First-principles data

When tetragonal K$_{2}$Cm$_{2}$Ti$_{3}$O$_{10}$ (space group I4/mmm, No. 139) is calculated with r²SCAN, the average Bader volume of K is 18.6 Å³, the mean atomic basin volume of curium from Bader analysis is 16.6 Å³, the average Bader volume of Ti is 6.7 Å³ and the average Bader volume of O is 12.9 Å³. When monoclinic FeCaF$_{5}$ (space group P2$_{1}$/c, No. 14) is calculated with r2SCAN+U, the average Bader volume of Ca is 11.8 Å³, the average Bader volume of Fe is 7.2 Å³ and the average Bader volume of F is 15.9 Å³. We ran r²SCAN on rhombohedral Ga$_{2}$Co$_{15}$Nd$_{2}$ (space group R$\bar{3}$m, No. 166) and found that its average Bader volume of Nd is 17.6 Å³, its average Bader volume of Co is 12.7 Å³ and its average Bader volume of Ga is 12.9 Å³. We ran r²SCAN on orthorhombic FeMgLa$_{4}$ (space group Immm, No. 71) and found that its average Bader volume of La is 32.7 Å³, its average Bader volume of Mg is 35.3 Å³ and its average Bader volume of Fe is 22.6 Å³. We ran r2SCAN+U on monoclinic Ni$_{2}$F$_{5}$ (space group C2/m, No. 12) and found that its average Bader volume of Ni is 8.3 Å³ and its average Bader volume of F is 12.6 Å³. We ran r²SCAN on tetragonal Bi$_{2}$Ni$_{2}$Nd (space group P4/nmm, No. 129) and found that its average Bader volume of Nd is 21.9 Å³, its average Bader volume of Ni is 16.2 Å³ and its average Bader volume of Bi is 26.8 Å³. When CaScZnGa (space group F-43m) is calculated with r²SCAN, the average Bader volume of Ca is 13.4 Å³, the average Bader volume of Sc is 13.9 Å³, the average Bader volume of Zn is 26.0 Å³ and the average Bader volume of Ga is 30.8 Å³. We ran r²SCAN on orthorhombic VTa$_{2}$Si$_{6}$ (space group C222, No. 21) and found that its average Bader volume of Ta is 13.7 Å³, its average Bader volume of V is 10.1 Å³ and its average Bader volume of Si is 14.5 Å³. When CaCoAgP (space group P4/nmm) is calculated with r²SCAN, the average Bader volume of Ca is 14.1 Å³, the average Bader volume of Co is 11.7 Å³, the average Bader volume of Ag is 25.6 Å³ and the average Bader volume of P is 22.3 Å³. We ran r2SCAN+rVV10 on tetragonal Bi$_{2}$Ba$_{7}$AsO$_{2}$ (space group I4/mmm, No. 139) and found that its average Bader volume of Ba is 29.1 Å³, its average Bader volume of Bi is 60.1 Å³, its average Bader volume of As is 47.5 Å³ and its average Bader volume of O is 15.9 Å³. When Rb2MoCl2F4 (space group C2/m) is calculated with r2SCAN+U, the average Bader volume of Rb is 26.8 Å³, the average Bader volume of Mo is 11.1 Å³, the average Bader volume of Cl is 31.9 Å³ and the average Bader volume of F is 16.8 Å³. When rhombohedral NaSr$_{3}$Be$_{3}$B$_{3}$O$_{9}$F$_{4}$ (space group R3m, No. 160) is calculated with r²SCAN, the average Bader volume of Na is 8.5 Å³, the average Bader volume of Sr is 16.8 Å³, the average Bader volume of Be is 1.3 Å³, the average Bader volume of B is 1.6 Å³, the average Bader volume of O is 15.7 Å³ and the average Bader volume of F is 14.4 Å³. When C9H5N3S (space group P-1) is calculated with r2SCAN+rVV10, the average Bader volume of C is 9.8 Å³, the average Bader volume of H is 6.3 Å³, the average Bader volume of N is 15.0 Å³ and the average Bader volume of S is 25.8 Å³. When orthorhombic Bi$_{4}$Eu$_{3}$Li$_{4}$ (space group Immm, No. 71) is calculated with r2SCAN+rVV10, the average Bader volume of Li is 3.9 Å³, the average Bader volume of Eu is 23.0 Å³ and the average Bader volume of Bi is 50.0 Å³. We ran r²SCAN on tetragonal Pd$_{3}$SrP (space group P4/nmm, No. 129) and found that its average Bader volume of Sr is 17.2 Å³, its average Bader volume of Pd is 19.7 Å³ and its average Bader volume of P is 16.5 Å³. When trigonal InAu$_{2}$Mg$_{2}$Sr (space group P$\bar{3}$m1, No. 164) is calculated with r²SCAN, the average Bader volume of Sr is 20.7 Å³, the average Bader volume of Mg is 7.4 Å³, the average Bader volume of Au is 39.6 Å³ and the average Bader volume of In is 25.9 Å³. We ran r²SCAN on VNi5Rh6 (space group Immm) and found that its average Bader volume of V is 8.9 Å³, its average Bader volume of Ni is 10.6 Å³ and its average Bader volume of Rh is 14.7 Å³. We ran r²SCAN on Y2Mg3Cu (space group R-3m) and found that its average Bader volume of Y is 21.8 Å³, its average Bader volume of Mg is 13.7 Å³ and its average Bader volume of Cu is 36.7 Å³. We ran r²SCAN on tetragonal Au (gold) (space group I4/mmm, No. 139) and found that its average Bader volume of Au is 17.7 Å³. We ran r²SCAN on orthorhombic Pt$_{4}$NiV (space group Cmmm, No. 65) and found that its average Bader volume of V is 8.5 Å³, its average Bader volume of Ni is 10.0 Å³ and its average Bader volume of Pt is 16.5 Å³. When orthorhombic PdNi$_{2}$ (space group Pnma, No. 62) is calculated with r²SCAN, the average Bader volume of Ni is 10.8 Å³ and the average Bader volume of Pd is 14.9 Å³. When tetragonal Zn$_{3}$AgPd$_{2}$ (space group P4/mmm, No. 123) is calculated with r²SCAN, the average Bader volume of Pd is 16.8 Å³, the average Bader volume of Ag is 17.7 Å³ and the average Bader volume of Zn is 11.9 Å³. We ran r2SCAN+rVV10 on cubic NbAg$_{3}$Se$_{4}$ (space group P$\bar{4}$3m, No. 215) and found that its average Bader volume of Ag is 23.3 Å³, its average Bader volume of Nb is 14.9 Å³ and its average Bader volume of Se is 35.1 Å³. We ran r²SCAN on Ca2InAl (space group Amm2) and found that its average Bader volume of Ca is 16.5 Å³, its average Bader volume of In is 44.0 Å³ and its average Bader volume of Al is 37.7 Å³. We ran r²SCAN on AgCuZrS3 (space group Pnma) and found that its average Bader volume of Ag is 20.6 Å³, its average Bader volume of Cu is 11.5 Å³, its average Bader volume of Zr is 12.3 Å³ and its average Bader volume of S is 25.5 Å³. When monoclinic Y$_{3}$La$_{2}$Si$_{4}$ (space group P2$_{1}$/c, No. 14) is calculated with r²SCAN, the average Bader volume of La is 24.8 Å³, the average Bader volume of Y is 17.1 Å³ and the average Bader volume of Si is 31.1 Å³. We ran r²SCAN on Zr2Fe (space group C2/m) and found that its average Bader volume of Zr is 18.6 Å³ and its average Bader volume of Fe is 20.5 Å³. We ran r²SCAN on CsLaO2 (space group P63/mmc) and found that its average Bader volume of Cs is 31.6 Å³, its average Bader volume of La is 19.5 Å³ and its average Bader volume of O is 16.7 Å³. When orthorhombic Pt$_{3}$Pd$_{3}$Rh$_{2}$ (space group Immm, No. 71) is calculated with r²SCAN, the average Bader volume of Rh is 13.9 Å³, the average Bader volume of Pd is 14.0 Å³ and the average Bader volume of Pt is 16.4 Å³. When tetragonal ZrHfGe (space group I4/mmm, No. 139) is calculated with r²SCAN, the average Bader volume of Hf is 17.3 Å³, the average Bader volume of Zr is 16.6 Å³ and the average Bader volume of Ge is 25.3 Å³. When cubic IrRuCr$_{4}$ (space group F$\bar{4}$3m, No. 216) is calculated with r²SCAN, the average Bader volume of Cr is 9.6 Å³, the average Bader volume of Ru is 15.8 Å³ and the average Bader volume of Ir is 18.4 Å³. We ran r²SCAN on Y2Rh4ZnGe3 (space group P-4m2) and found that its average Bader volume of Y is 15.4 Å³, its average Bader volume of Rh is 20.3 Å³, its average Bader volume of Zn is 13.4 Å³ and its average Bader volume of Ge is 16.3 Å³.